Li7V2O2Br9 (space group C2/m) by r²SCAN+U+rVV10 -> V/N 19.4 Å³/atom
Ni2MnF6 (space group P-421m) by r²SCAN+U -> V/N 11.8 Å³/atom
CaTi2O5 (space group C2/m) by PBEsol -> ΔH_f -3.18 eV/atom
TaCo2B (space group P21/c) by r2SCAN -> largest atomic magnetic moment 1.21 μB, net magnetization 0.00 T, absolute DOS spin polarization at E_F 0.0 %, lowest energy among non-FM spin configurations, referenced to FM -28 meV per magnetic atom
LaNiGe2 (space group Cmcm) by r2SCAN -> ΔH_f -0.81 eV/atom
LaWBO6 (space group P21) by PBE -> magnetic moment per atom 0.00 μB/atom
As2Se2S (space group R-3m) by r²SCAN+rVV10 -> ΔH_f -0.11 eV/atom
Li3FeSiO5 (space group C2) by PBE+U -> magnetic moment per atom 0.00 μB/atom
Rh2Al2Si (space group P-3m1) by r2SCAN -> ΔH_f -0.84 eV/atom
LiVOF (space group P4/mmm), transition: Néel by PBE+U linear response, mean field -> molecular-field Néel point from a linear-response calculation 407 K
ZrNCl (space group R-3m) by r²SCAN+rVV10 -> shear modulus of elasticity 26.6 GPa, Young's modulus E 68.7 GPa
Li3RhSi (space group R-3m) by r²SCAN+rVV10 -> ΔH_f -0.45 eV/atom